DFT results

otherwise H-covered 2×1 surface of 3C-SiC(001), reaction CH3Cl(g) → CH3* + Cl* (dissociative adsorption) at the two atoms of one dimer (bare Si and bare Si), 1.52 nm² surface cell by r2SCAN+rVV10 → R(C-Si) in the transition-state geometry, new bond 3.62 Å, R(Cl-Si) in the transition-state geometry, new bond 2.18 Å, TS bond length of the C–Cl bond that is cleaved 2.13 Å, lower bound on ν_imag at the transition state 615 cm^-1